AlGaAs2(110)–TiPt3 interface / r2SCAN / areal energy density of the interface: 0.68 J m⁻²